- m-ZrO2 (001) slab in vacuum (P21/c, 6 cation layers), 2x1 cell, bare film, Si-doped at 1 Zr sites, cell area 54 Å², dopants in the 2nd cation layer: r²SCAN+rVV10 (remark: not checked against measurements) average effective coordination number (ECN) of silicon atoms 4.0, ⟨d_bond⟩ of Si 1.663 angstrom, average Bader charge on the silicon atoms 3.20 e, mean change in the vectors of bonds distant from the dopant sites 0.05 angstrom